Computed values

amorphous In-Ga-Zn oxide (In:Ga:Zn = 2:1:1), O atom (neighbours Ga at 1.79 Å (which has 4 O), Ga at 1.89 Å (5 O), In at 2.13 Å (6 O); 3.44 Å from the defect) at an O vacancy holding two H (charge 0; as two H on metals; the missing O was bonded to 1 In, 2 Ga and 1 Zn; nearest metals Ga at 1.7 Å, Zn at 1.8 Å, In at 2.2 Å, Ga at 3.1 Å and In at 3.7 Å) by r2SCAN (remark: not checked against measurements; a learned potential made the glass; with the core hole its sign may differ) => initial-state O 1s binding-energy shift (relative to its element's mean in the defect-free film) -0.61 eV, initial-state O 1s binding-energy shift (relative to the same atom without the defect) -1.03 eV
TiO₂ (rutile, P4₂/mnm, clean (110) surface), reaction Ti* + 2 B(CH3)3(g) → [2 B in Ti's place, with 2 CH3 adsorbed]* + Ti(CH3)4(g) at a top Ti atom (originally bonded to 5 O), lateral cell area of 1.15 nm² by HSE06-D3(BJ)//r²SCAN+rVV10 (remark: not checked against measurements; a state may be metastable; sensitive to the slab's thickness) => reaction energy of the conversion 2.67 eV
the reaction Ir(MeCp)(chd)* + O* → Ir(chd)* + cyclo[C(CH3)(O)CHCHCHCH]* on Ir(111) precovered with 7.4 O per nm², 1.61 nm² cell, chd: 1,3-cyclohexadiene by r²SCAN+rVV10//rev-vdW-DF2 (remark: the same calculation in rev-vdW-DF2 missed its lab check on clean surfaces' barriers; an adsorbed state may be short-lived; the path may rise further; only an estimate, as no saddle converged) => activation barrier from the separately adsorbed reactants 2.26 eV
monoclinic HfO2 (P21/c), Al on Hf's site next to In on Hf's site, charge -1, spin 1/2, about C1 symmetry, nucleus: In with 6 O at 2.09 to 2.37 Å, part of the defect, 2.66 Å from the atom with the most spin by HSE06 (remark: this charge is never the stable one) => quadrupole coupling eQVzz/h of ¹¹⁵In 290 MHz, field-gradient asymmetry η 0.46, net spin on the atom (in its Voronoi cell) 0.005 electrons, net s spin on the atom (in its PAW sphere) -0.002 electrons, net p spin on the atom (in its PAW sphere) 0.001 electrons, net d spin on the atom (in its PAW sphere) 0.003 electrons
Si₃H₈(a) → SiH₃SiH₂(a) + SiH₃(a) on Si-terminated Mo₃Si(110) with 3.7 adsorbed N(CH₃)₂ per nm², simulation cell of 1.35 nm² in the surface plane by optB88-vdW//rev-vdW-DF2 (remark: the same calculation in rev-vdW-DF2 missed its lab check on clean surfaces' barriers; the layer rearranges into a higher form than its reference, and a lower one may exist; the search may have missed a lower arrangement of the layer) => energy of the transition state relative to the gas-phase reactant -1.23 eV, energy of the transition state less that on the clean surface, both relative to the gas 0.29 eV
AuSn intermetallic (P6₃/mmc, #194), brittle cleavage parallel to the (0001) crystallographic plane, NiAs prototype, cleavage through the 1.40 Å interlayer gap, complementary Sn and Au terminations by r2SCAN => rigid separation energy (at a rigid opening of 1.4 Å) 1.297 J/m², rigid separation energy (at a rigid opening of 1.9 Å) 1.592 J/m², rigid separation energy (at a rigid opening of 2.6 Å) 1.822 J/m², rigid separation energy (at a rigid opening of 3.6 Å) 1.950 J/m², rigid separation energy (rigidly separated, far apart) 1.993 J/m²
Al(CH3)F2 adsorbed on Pt(111) by rev-vdW-DF2 (remark: a bond is so stretched that an adsorbate may be little more than its pieces) => zero-point energy change on adsorption 0.03 eV, net Bader charge on the adsorbate 0.64 e, work function change on adsorption (one adsorbate per 1.29 nm²) 0.29 eV, highest harmonic wavenumber of the adsorbate 3030 cm-1
Σ5 (210)[001] symmetric tilt grain boundary in L12 Al3Sc, 56-site bicrystal, 4.1 Å wide at its narrowest, GBs every 13 Å, 450 eV basis cutoff, strained along the GB normal at 0 K with lateral lattice constants fixed, ε = 0 at the pristine bicrystal length, positive = tensile by r2SCAN => normal stress (at 16.5% strain) 12.9 GPa
LaF3(0001), ligand transfer F* + CCl4 → Cl* + CFCl3, which hands Cl to a top La atom (originally bonded to 9 F), 1.33 nm² cell by transition-state theory on rev-vdW-DF2//r²SCAN+rVV10 (remark: r2SCAN+rVV10 missed its lab check on barriers; a lower path may exist; other bonds change too) => log10 of the rate of crossing the barrier in s⁻¹ (from the gas at 1 Torr, per free site, 150 °C) -12.3, log10 of the rate of crossing the barrier in s⁻¹ (from the gas at 1 Torr, per free site, 250 °C) -9.4, log10 of the rate of crossing the barrier in s⁻¹ (from the gas at 1 Torr, per free site, 350 °C) -7.5, log10 of the rate constant of crossing the barrier in s⁻¹ (from the adsorbed state, 150 °C) -5.8, log10 of the rate constant of crossing the barrier in s⁻¹ (from the adsorbed state, 250 °C) -2.1, log10 of the rate constant of crossing the barrier in s⁻¹ (from the adsorbed state, 350 °C) 0.3
reaction Co(acac)2* → Co(acac)* + acac* on Co/Si-terminated CoSi(100) precovered with 1.9 acac per nm², 1.56 nm² cell, acac: acetylacetonate by RPBE//rev-vdW-DF2 (remark: a lower path may have been missed; only an estimate, as no saddle converged) => energy of the transition state relative to the gas-phase reactant 3.54 eV
amorphous HfO2 and amorphous SiO2 between TiN(001) electrodes with 1.7 more O per nm², O atom (bonded to 3 Hf at 2.07 to 2.45 Å and 1 Ti at 2.10 Å; 3.3 Å from the defect's centre; 2.0 Å into the amorphous HfO2 from the electrode's outer plane) at interstitial H (4.0 Å into the amorphous HfO2 from the electrode's outer plane) in a stack by PBEsol ΔSCF on r²SCAN geometries (remark: atoms' shifts narrowly missed their lab check; one small model of the interface; the stack has a lower, rebuilt form; includes a wider rearrangement of the stack) => core-level O 1s binding-energy shift (relative to the same atom without the defect) -0.32 eV, initial-state part of the O 1s shift (relative to the same atom without the defect) -0.28 eV, final-state (screening) part of the O 1s shift (relative to the same atom without the defect) -0.04 eV
SiO₂(101) (α-cristobalite, 4.9 single silanols/nm²), band of the Hf-Cl stretch of Cl bonded to Hf (the lower in wavenumber of 2 such; one mode per cell) at the reacting site after the step Ta-O-H* + HfCl4 → Ta-O-HfCl3* + HCl (earlier: TaCl5 binds at O-H and loses Cl as HCl, then H2O replaces the grafted group's Cl with OH, releasing HCl (four times)), lateral cell size 1.6 nm² by PBEsol (remark: not checked against measurements; the product may have lower forms; less sure, as it couples to atoms that were held; rough, from few k-points) => infrared intensity (per cell, summed over both in-plane directions) 7.8 km/mol
WO₂Cl₂(a) → WO₂Cl(a) + Cl(a) on Si-terminated t-WSi₂(112) predosed to a coverage of 18.5 W atoms/nm², simulation cell of 1.24 nm² in the surface plane by r²SCAN+rVV10//rev-vdW-DF2 (remark: the same calculation in rev-vdW-DF2 missed its lab check on clean surfaces' barriers; the surface itself rearranges; the layer is metastable) => energy of the transition state relative to the gas-phase reactant -8.13 eV
bare buckled-dimer Si(100), p(2×2) cell, following sulfur adsorption to 10.2 × 10¹⁴ cm⁻², removal of one surface atom as Si(g), lateral cell area of 1.18 nm² by rev-vdW-DF2//r²SCAN+rVV10 (remark: not checked against measurements; a rebuilt layer, which a real surface needn't reach; an upper bound) => removal energy (at the easiest site found, with any ligands taken from the surface) 5.79 eV
product complex of the gas-phase protolysis Mo((CH3)3CN)2(N(CH3)2)2 + N2H4 → Mo((CH3)3CN)2(N(CH3)2)(NH2NH) + HN(CH3)2, singlet state by ωB97M-V//ωB97X-D3(BJ) (remark: not checked against measurements) => enthalpy at 298 K relative to the separated reactants -29.9 kJ/mol
amorphous ternary oxide containing indium and gallium in a mole ratio of 1 to 5, Ga atom (bonded to 4 O; 3.78 Å from the defect) at interstitial H (charge -1; as a hydroxyl; nearest metals Ga at 2.4 Å, Ga at 2.5 Å, Ga at 2.5 Å, Ga at 2.7 Å and Ga at 2.8 Å) by r2SCAN (remark: not checked against measurements; a learned potential made the glass; metals trap two of the electrons, and in HSE06 such forms are almost never as stable as charge +1; without the cell's charged background, about 0.2 eV higher per unit of positive charge; with the core hole its sign may differ) => initial-state Ga 1s binding-energy shift (relative to its element's mean in the defect-free film) 0.50 eV, initial-state Ga 1s binding-energy shift (relative to the same atom without the defect) 0.02 eV
the aqueous cleavage of the Si-Si bond of SiH2(SiH3)-SiH3 (a cluster model of silicon) by HF, 4 further explicit waters, etchant at 1 mol/L, an alternative to the lowest path found, associative path by DLPNO-CCSD(T)/CBS//B3LYP-D4 plus ωB97M-V/SMD solvation (remark: this method missed its lab check) => Gibbs energy barrier at 25 °C (largest rise from the reactants or any minimum reached first) 123.2 kJ/mol
trinickel silicide (Ni₃Si) (Pm3̄m, #221), vacancy-mediated Os diffusion, Ni sublattice, paired with V_Ni, rich limits at the elemental references or the onset of spontaneous vacancy formation, other compounds not considered by r2SCAN (remark: this method missed its lab check; diffusion in real samples may be far faster) => activation energy of diffusion with equilibrium vacancies (Ni-rich) 2.86 eV, activation energy of diffusion with equilibrium vacancies (Si-rich) 2.28 eV
HF on Rh(100) by detailed balance with unit sticking on optB88-vdW//rev-vdW-DF2 (remark: the same calculation in rev-vdW-DF2 missed its lab check on binding energies) => log10 of the desorption rate constant in s⁻¹ (200 °C) 11.2, log10 of the desorption rate constant in s⁻¹ (300 °C) 11.5, log10 of the desorption rate constant in s⁻¹ (400 °C) 11.7
ordered Hf₀.₅Zr₀.₅O₂ (Cmmm, #65), Sc substituting for Zr by r2SCAN => Bader charge of the Sc atom (defect charge +1) 2.11 e, Bader charge of the Sc atom (defect charge -1) 2.15 e
gaseous InH3(OH2), name: aquatrihydridoindium by binary-encounter-Bethe (BEB) theory on G0W0 levels//ωB97X-D3(BJ) (remark: not checked against measurements) => total electron-impact ionization cross section at 12 eV 0.649 Å², total electron-impact ionization cross section at 15 eV 1.71 Å², total electron-impact ionization cross section at 20 eV 3.42 Å², total electron-impact ionization cross section at 30 eV 5.80 Å², total electron-impact ionization cross section at 50 eV 7.83 Å², total electron-impact ionization cross section at 70 eV 8.29 Å²
aluminum monophosphide (AlP) (F4̄3m, #216), brittle cleavage parallel to the (111) crystallographic plane, interlayer spacing 2.37 Å at the cut, Al termination on one face and P on the other by r2SCAN (remark: may depend on the slab's thickness) => largest atomic magnetic moment (rigidly separated, far apart) 0.16 μB
amorphous In-Ga-Zn-O (In:Ga:Zn = 1:2:1), In atom (bonded to 6 O; 2.84 Å from the defect) at interstitial H (charge +1; as a hydroxyl; nearest metals In at 2.6 Å, Zn at 2.7 Å, In at 2.8 Å, Zn at 2.9 Å and In at 3.0 Å) by r2SCAN (remark: such values missed their lab check, which had only other elements; a learned potential made the glass) => quadrupole coupling C_Q of ¹¹⁵In 94 MHz, field-gradient asymmetry η 0.67
amorphous Hf₂Si₂O₅N₂ network, reaction Si-N + HBr → Si-Br + H-N of one molecule with one Si-N bond, at one 1.75 Å bond picked for a low transition state and as typical, with the attacked Si bonded to 2 O and 2 N, and the leaving N to 3 Si at angles of 110° and 120° to the bond by r²SCAN+rVV10 (remark: a learned potential made the glass; other bonds change too; the attacked bond doesn't fully break; a higher saddle may lie on the way) => zero-point correction to the transition-state energy (relative to the free gas and the empty glass) 0.00 eV